Computed values

crystal  case  method  remark  result
a-In–Ga–Zn–O with cation ratio In:Ga:Zn = 5:1:3  O atom (neighbours Zn at 1.87 Å (which has 4 O), In at 2.08 Å (5 O), In at 2.12 Å (5 O); 2.62 Å from the defect) at an O vacancy holding one H (charge -1; as H on metal; the missing O was bonded to 3 In and 1 Zn; nearest metals In at 2.0 Å, In at 2.0 Å, Zn at 2.3 Å, In at 2.5 Å and In at 3.7 Å)  r2SCAN  such values missed their lab check; a learned potential made the glass; it may ionize in a larger cell; metals trap two of the electrons, and in HSE06 such forms are almost never as stable as charge +1  ¹⁷O quadrupolar coupling constant C_Q 2.93 MHz; electric field gradient asymmetry parameter 0.62
a-In–Ga–Zn–O with cation ratio In:Ga:Zn = 1:2:1  O atom (bonded to 3 In and 1 Zn; 3.48 Å from the defect) at an O vacancy (charge +2; the missing O was bonded to 1 In and 2 Zn; nearest metals Zn at 2.0 Å, In at 2.0 Å, Zn at 2.1 Å, Ga at 3.5 Å and In at 3.7 Å)  LAK on r2SCAN geometries  such values missed their lab check; a learned potential made the glass; includes a lasting rearrangement of the glass; the sign means little, as η is near 1  ¹⁷O quadrupolar coupling constant C_Q -2.61 MHz
amorphous ternary oxide containing indium and zinc in a mole ratio of 1 to 5  O atom (bonded to 1 In and 3 Zn at 1.88 to 2.15 Å), defect-free, melt-quenched sample 6  r2SCAN with semicore states  such values missed their lab check; a learned potential made the glass  ¹⁷O quadrupolar coupling constant C_Q 2.25 MHz
a-In–Ga–Zn–O with cation ratio In:Ga:Zn = 5:1:6  O atom (bonded to 1 In and 3 Zn at 1.93 to 2.15 Å), defect-free, melt-quenched sample 6  LAK on r2SCAN geometries  such values missed their lab check; a learned potential made the glass  ¹⁷O quadrupolar coupling constant C_Q -1.64 MHz
a-In–Ga–Zn–O with cation ratio In:Ga:Zn = 1:1:2  O atom (bonded to 1 In and 2 Ga; 2.84 Å from the defect) at interstitial H (charge -1; as a hydroxyl; nearest metals Zn at 2.5 Å, Zn at 2.6 Å, Ga at 2.7 Å, In at 2.9 Å and Zn at 3.0 Å)  HSE06 on r2SCAN geometries  such values missed their lab check; a learned potential made the glass; metals trap two of the electrons, and in HSE06 such forms are almost never as stable as charge +1; includes a lasting rearrangement of the glass  ¹⁷O quadrupolar coupling constant C_Q 5.90 MHz
amorphous ternary oxide containing indium and gallium in a mole ratio of 2 to 1  O atom (bonded to 2 In and 1 Ga; 3.43 Å from the defect) at interstitial H (charge +1; as a hydroxyl; nearest metals In at 2.5 Å, In at 2.6 Å, Ga at 2.6 Å, In at 3.0 Å and In at 3.3 Å)  LAK on r2SCAN geometries  such values missed their lab check; a learned potential made the glass  ¹⁷O quadrupolar coupling constant C_Q 4.96 MHz
a-In–Ga–Zn–O with cation ratio In:Ga:Zn = 1:3:2  O atom (bonded to 2 Ga and 1 Zn; 2.94 Å from the defect) at an O vacancy (charge +2; the missing O was bonded to 1 In and 2 Ga; nearest metals Ga at 2.4 Å, In at 2.5 Å, Ga at 2.5 Å, Zn at 2.9 Å and Zn at 3.3 Å)  LAK on r2SCAN geometries  such values missed their lab check; a learned potential made the glass  ¹⁷O quadrupolar coupling constant C_Q 6.13 MHz
amorphous In-Ga-Zn oxide (In:Ga:Zn = 2:1:2)  O atom (bonded to 3 In and 1 Ga; 3.89 Å from the defect) at interstitial H (charge -1; as a hydroxyl; nearest metals Zn at 2.6 Å, In at 2.6 Å, In at 2.9 Å, In at 2.9 Å and In at 3.0 Å)  r2SCAN  such values missed their lab check; a learned potential made the glass; it may ionize in a larger cell; metals trap two of the electrons, and in HSE06 such forms are almost never as stable as charge +1  ¹⁷O quadrupolar coupling constant C_Q -3.21 MHz; electric field gradient asymmetry parameter 0.30
amorphous ternary oxide containing gallium and zinc in a mole ratio of 5 to 1  O atom (bonded to 3 Ga; 2.95 Å from the defect) at an O vacancy (charge 0; the missing O was bonded to 2 Ga and 1 Zn; nearest metals Ga at 1.2 Å, Ga at 1.6 Å, Zn at 2.5 Å, Ga at 3.1 Å and Ga at 3.3 Å)  LAK on r2SCAN geometries  such values missed their lab check; a learned potential made the glass  ¹⁷O quadrupolar coupling constant C_Q 4.94 MHz
amorphous Ga-Zn oxide (Ga:Zn = 1:2)  O atom (neighbours Ga at 1.86 Å (which has 4 O), Ga at 1.91 Å (3 O), Zn at 1.99 Å (4 O); 2.02 Å from the defect) at an O vacancy (charge 0; the missing O was bonded to 1 Ga and 3 Zn; nearest metals Ga at 1.4 Å, Zn at 2.0 Å, Zn at 2.4 Å, Zn at 2.5 Å and Ga at 3.4 Å)  HSE06 on r2SCAN geometries  such values missed their lab check; a learned potential made the glass; includes a lasting rearrangement of the glass  ¹⁷O quadrupolar coupling constant C_Q 3.24 MHz; electric field gradient asymmetry parameter 0.40
amorphous ternary oxide containing gallium and zinc in a mole ratio of 2 to 1  O atom (bonded to 2 Ga and 1 Zn; 2.69 Å from the defect) at interstitial H (charge -1; as a hydroxyl; nearest metals Ga at 2.5 Å, Zn at 2.5 Å, Zn at 2.5 Å, Ga at 3.0 Å and Ga at 3.0 Å)  LAK on r2SCAN geometries  such values missed their lab check; a learned potential made the glass; metals trap two of the electrons; includes a lasting rearrangement of the glass  ¹⁷O quadrupolar coupling constant C_Q 5.40 MHz
amorphous ternary oxide containing indium and gallium in a mole ratio of 3 to 1  O atom (bonded to 2 In and 2 Ga; 3.59 Å from the defect) at an O vacancy holding two H (charge +2; as one H on metal and a hydroxyl; the missing O was bonded to 2 In and 2 Ga; nearest metals Ga at 1.8 Å, In at 2.4 Å, Ga at 2.4 Å, In at 2.4 Å and Ga at 3.4 Å)  HSE06 on r2SCAN geometries  such values missed their lab check; a learned potential made the glass  ¹⁷O quadrupolar coupling constant C_Q -1.97 MHz
amorphous ternary oxide containing gallium and zinc in a mole ratio of 1 to 5  O atom (bonded to 4 Zn; 2.93 Å from the defect) at an O vacancy with one H 2.8 Å away (charge -1; as H on metal; the missing O was bonded to 1 Ga and 2 Zn; the metals nearest to the vacant site are Zn at 1.5 Å, Ga at 1.6 Å, Zn at 1.9 Å, Zn at 3.2 Å and Zn at 3.5 Å)  r2SCAN  such values missed their lab check; a learned potential made the glass; metals trap two of the electrons, and in HSE06 such forms are almost never as stable as charge +1  ¹⁷O quadrupolar coupling constant C_Q -0.91 MHz; electric field gradient asymmetry parameter 0.53
amorphous In-Ga-Zn oxide (In:Ga:Zn = 3:1:1)  O atom (bonded to 2 In, 1 Ga and 1 Zn; 2.71 Å from the defect) at interstitial H (charge -1; as a hydroxyl; nearest metals Zn at 2.3 Å, In at 2.4 Å, In at 2.5 Å, In at 3.0 Å and In at 3.2 Å)  HSE06 on r2SCAN geometries  such values missed their lab check; a learned potential made the glass; it may ionize in a larger cell; metals trap two of the electrons, and in HSE06 such forms are almost never as stable as charge +1  ¹⁷O quadrupolar coupling constant C_Q 1.72 MHz
amorphous ternary oxide containing indium and zinc in a mole ratio of 1 to 3  O atom (bonded to 1 In and 3 Zn; 2.95 Å from the defect) at an O vacancy (charge +2; the missing O was bonded to 2 In and 1 Zn; nearest metals In at 2.4 Å, In at 2.4 Å, Zn at 2.7 Å, Zn at 3.0 Å and Zn at 3.4 Å)  r2SCAN  such values missed their lab check; a learned potential made the glass  ¹⁷O quadrupolar coupling constant C_Q -3.59 MHz; electric field gradient asymmetry parameter 0.52
a-In–Ga–Zn–O with cation ratio In:Ga:Zn = 4:1:1  O atom (bonded to 2 In, 1 Ga and 1 Zn at 1.83 to 2.62 Å), defect-free, melt-quenched sample 7  LAK on r2SCAN geometries  such values missed their lab check; a learned potential made the glass; the sign means little, as η is near 1  ¹⁷O quadrupolar coupling constant C_Q -3.78 MHz
a-Ga2O3  O atom (bonded to 3 Ga at 1.87 to 2.02 Å), defect-free, melt-quenched sample 6  r2SCAN with semicore states  such values missed their lab check; a learned potential made the glass  ¹⁷O quadrupolar coupling constant C_Q 4.33 MHz
a-In–Ga–Zn–O with cation ratio In:Ga:Zn = 1:4:1  O atom (bonded to 1 In and 2 Ga; 3.57 Å from the defect) at interstitial H (charge -1; as a hydroxyl; nearest metals Zn at 2.4 Å, Ga at 2.5 Å, Zn at 2.6 Å, Ga at 2.6 Å and In at 3.1 Å)  r2SCAN  such values missed their lab check; a learned potential made the glass; metals trap two of the electrons, and in HSE06 such forms are almost never as stable as charge +1; includes a lasting rearrangement of the glass  ¹⁷O quadrupolar coupling constant C_Q 3.10 MHz; electric field gradient asymmetry parameter 0.37
amorphous ternary oxide containing indium and gallium in a mole ratio of 1 to 2  O atom (bonded to 2 In and 1 Ga at 1.84 to 2.13 Å) (the higher in coupling of 2 such), defect-free, melt-quenched sample 8  r2SCAN with semicore states  such values missed their lab check; a learned potential made the glass  ¹⁷O quadrupolar coupling constant C_Q 6.09 MHz
a-In2O3  O atom (bonded to 4 In; 3.00 Å from the defect) at interstitial H (charge -1; as a hydroxyl; nearest metals In at 2.5 Å, In at 2.6 Å, In at 2.8 Å, In at 2.9 Å and In at 3.3 Å)  LAK on r2SCAN geometries  such values missed their lab check; a learned potential made the glass; it may ionize in a larger cell; metals trap two of the electrons, and in HSE06 such forms are almost never as stable as charge +1  ¹⁷O quadrupolar coupling constant C_Q -2.17 MHz
a-In–Ga–Zn–O with cation ratio In:Ga:Zn = 2:3:1  O atom (bonded to 3 In and 1 Ga at 1.96 to 2.37 Å), defect-free, melt-quenched sample 3  r2SCAN with semicore states  such values missed their lab check; a learned potential made the glass  ¹⁷O quadrupolar coupling constant C_Q 2.53 MHz
amorphous ternary oxide containing indium and gallium in a mole ratio of 1 to 5  O atom (bonded to 3 Ga; 2.92 Å from the defect) at an O vacancy holding one H (charge +1; as H on metal; the missing O was bonded to 1 In and 2 Ga; nearest metals Ga at 1.6 Å, In at 2.3 Å, Ga at 2.7 Å, Ga at 2.9 Å and Ga at 3.2 Å)  LAK on r2SCAN geometries  such values missed their lab check; a learned potential made the glass; includes a lasting rearrangement of the glass  ¹⁷O quadrupolar coupling constant C_Q 5.05 MHz
amorphous In-Zn oxide (In:Zn = 5:1)  O atom (bonded to 3 In and 1 Zn; 3.09 Å from the defect) at an O vacancy holding two H (charge +2; as one H on metal and a hydroxyl; the missing O was bonded to 3 In; nearest metals In at 1.9 Å, In at 2.2 Å, In at 2.7 Å, In at 3.1 Å and In at 3.3 Å)  r2SCAN  such values missed their lab check; a learned potential made the glass  ¹⁷O quadrupolar coupling constant C_Q -1.42 MHz; electric field gradient asymmetry parameter 0.52
a-In–Ga–Zn–O with cation ratio In:Ga:Zn = 3:1:2  O atom (bonded to 1 In and 3 Zn; 2.72 Å from the defect) at an O vacancy with one H 2.8 Å away (charge -1; as H on metal; the missing O was bonded to 1 In, 1 Ga and 2 Zn; the metals nearest to the vacant site are Ga at 1.5 Å, In at 1.8 Å, Zn at 2.7 Å, Zn at 2.9 Å and Zn at 3.0 Å)  LAK on r2SCAN geometries  such values missed their lab check; a learned potential made the glass; it may ionize in a larger cell; metals trap two of the electrons, and in HSE06 such forms are almost never as stable as charge +1  ¹⁷O quadrupolar coupling constant C_Q 3.09 MHz
a-In–Ga–Zn–O with cation ratio In:Ga:Zn = 10:1:1  O atom (bonded to 3 In and 1 Zn; 3.36 Å from the defect) at an O vacancy holding one H (charge +1; as H on metal; the missing O was bonded to 4 In; nearest metals In at 2.0 Å, In at 2.5 Å, In at 2.6 Å, In at 3.4 Å and In at 4.2 Å)  LAK on r2SCAN geometries  such values missed their lab check; a learned potential made the glass  ¹⁷O quadrupolar coupling constant C_Q 2.64 MHz
amorphous In-Zn oxide (In:Zn = 1:1)  O atom (bonded to 4 In; 3.69 Å from the defect) at an O vacancy holding two H (charge +2; as one H on metal and a hydroxyl; the missing O was bonded to 2 In and 2 Zn; nearest metals Zn at 1.9 Å, In at 2.1 Å, Zn at 2.6 Å, In at 3.0 Å and In at 3.6 Å)  LAK on r2SCAN geometries  such values missed their lab check; a learned potential made the glass  ¹⁷O quadrupolar coupling constant C_Q -2.32 MHz
amorphous InGaZnO4  O atom (bonded to 2 Ga and 1 Zn; 2.76 Å from the defect) at an O vacancy holding one H (charge -1; as H on metal; the missing O was bonded to 2 Ga and 1 Zn; nearest metals Ga at 1.5 Å, Ga at 1.5 Å, Zn at 2.0 Å, Zn at 3.8 Å and In at 3.8 Å)  r2SCAN  such values missed their lab check; a learned potential made the glass; metals trap two of the electrons, and in HSE06 such forms are almost never as stable as charge +1  ¹⁷O quadrupolar coupling constant C_Q 5.41 MHz; electric field gradient asymmetry parameter 0.60
amorphous ternary oxide containing indium and zinc in a mole ratio of 2 to 1  O atom (bonded to 2 In and 2 Zn; 3.98 Å from the defect) at interstitial H (charge +1; as a hydroxyl; nearest metals Zn at 2.4 Å, Zn at 2.5 Å, Zn at 2.5 Å, In at 2.8 Å and Zn at 2.9 Å)  LAK on r2SCAN geometries  such values missed their lab check; a learned potential made the glass  ¹⁷O quadrupolar coupling constant C_Q 2.10 MHz
a-In–Ga–Zn–O with cation ratio In:Ga:Zn = 4:2:3  O atom (bonded to 2 In and 1 Zn; 2.53 Å from the defect) at an O vacancy holding two H (charge 0; as two H on metals; the missing O was bonded to 1 In, 1 Ga and 2 Zn; nearest metals Ga at 1.6 Å, Zn at 1.9 Å, In at 2.5 Å, Zn at 2.7 Å and Zn at 3.4 Å)  LAK on r2SCAN geometries  such values missed their lab check; a learned potential made the glass  ¹⁷O quadrupolar coupling constant C_Q 4.35 MHz
a-In–Ga–Zn–O with cation ratio In:Ga:Zn = 3:2:1  O atom (bonded to 1 Ga and 3 Zn; 3.01 Å from the defect) at an O vacancy with one H 2.4 Å away (charge -1; as H on metal; the missing O was bonded to 1 In, 1 Ga and 2 Zn; the metals nearest to the vacant site are In at 1.7 Å, In at 1.9 Å, Ga at 2.5 Å, In at 2.5 Å and In at 3.4 Å)  r2SCAN  such values missed their lab check; a learned potential made the glass; it may ionize in a larger cell; metals trap two of the electrons, and in HSE06 such forms are almost never as stable as charge +1  ¹⁷O quadrupolar coupling constant C_Q -2.56 MHz; electric field gradient asymmetry parameter 0.74